crystal; system; method; remark; product-state bond length of the newly formed Si–O bond [Å]; product-state bond length of the newly formed H–O bond [Å]
OH-terminated amorphous SiO2 (4.1 OH/nm²); "reaction O-SiH2(NHtBu)* + H2O → O-SiH2(OH)* + tBuNH2 (co-reactant's ligand exchange; following O-H* + SiH2(NHtBu)2 → O-SiH2(NHtBu)* + tBuNH2; the grafted Si is bonded to one O of the surface), 1.45 nm² surface cell"; r2SCAN+rVV10; one patch of a glass that a learned potential made; 1.66; 0.98